The reaction O-Sb(NMe2)2* + H2S → O-Sb(NMe2)(SH)* + HNMe2 (co-reactant's ligand exchange; following O-H* + Sb(NMe2)3 → O-Sb(NMe2)2* + HNMe2; the grafted Sb is bonded to one O of the surface) on hydroxylated α-cristobalite SiO2(101) with 4.9 single silanols per nm² (1.63 nm² supercell) was studied in r2SCAN+rVV10, where its zero-point correction to the activation barrier (from the adsorbed state) equals -0.04 eV, its zero-point correction to the transition-state energy (relative to the separated reactants) equals 0.03 eV, its zero-point correction to the adsorption energy before reaction equals 0.07 eV and its zero-point correction to the reaction energy (from the separated reactants to the separated products) equals 0.13 eV.